With DFT (LDA), we obtain for hexagonal wurtzite Al0.75Sc0.25N with compensating cation and N vacancies at sublattice site fractions of 2.08% and 2.08% respectively (stress-free, one quasi-random Al35Sc12N47 cell, single domain) an elastic constant C11 of 303 GPa, an elastic constant C12 of 151 GPa, an elastic constant C13 of 123 GPa, an elastic constant C33 of 188 GPa and an elastic constant C44 of 98 GPa.
Calculations on the gas-phase dissociative ionization e⁻ + HfF2(NMe2)2 → HfF2(NMe2)⁺ + NMe2 + 2 e⁻ with r2SCAN-D4//ωB97X-D3(BJ) (remark: not checked against measurements) yield a thermochemical threshold energy at 0 K of 10.64 eV.
With r2SCAN+rVV10, we obtain for TiCl4 adsorbed on AlN(10-10), with one OH on each top Al and one H on each top N (coverage 1.08 per nm², intact) (remark: the surface is metastable, as it has a lower form) a net Bader charge on the adsorbate of -0.15 e and a vacuum level shift on adsorption of 1.25 eV.
Calculations on a Zn atom (bonded to 4 O; to 5 O without the defect; 2.42 Å from the defect) at interstitial H (charge -1; as a hydroxyl; nearest metals Zn at 2.4 Å, Zn at 2.4 Å, Zn at 2.5 Å, Ga at 2.8 Å and In at 3.0 Å) in amorphous oxide with a metal composition of In:Ga:Zn = 1:1:2 with DFT-r2SCAN (remark: such values missed their lab check; a learned potential made the glass; it may ionize in a larger cell; metals trap two of the electrons, and in HSE06 such forms are almost never as stable as charge +1) yield a quadrupole coupling C_Q of ⁶⁷Zn of 20.2 MHz and a field-gradient asymmetry η of 0.40.
With r2SCAN-D4//ωB97X-D3(BJ), we obtain for gaseous IrI4 (name: iridium tetraiodide) (remark: not checked against measurements; a ground state's spin is unsure; probably a little low, as the bonds to iodine come out too short) an anion vertical detachment energy of 3.75 eV.
Calculations on P substituting for Si at the (110) antiphase boundary in CSi (F-43m) (after sliding sideways from the ideal structure, charge +1) with HSE06 on r2SCAN geometries (remark: not checked against measurements; the reference site may not be converged) yield a segregation energy (on the site nearest the fault plane, negative if bound) of -0.739 eV.
With r2SCAN+rVV10, we obtain for AlMe3 adsorbed on β-Si3N4(0001) with 6.0 NH2 and 6.0 NH per nm² (coverage 0.67 per nm², intact) (remark: not checked against measurements) an adsorption energy (against half a free Al2Me6 molecule) of -0.92 eV.
With ωB97M(2)//PBE0-D3(BJ), we obtain for gaseous ReI (remark: a ground state's spin is unsure) an energy of the quintet relative to the septet of 20.9 kJ/mol.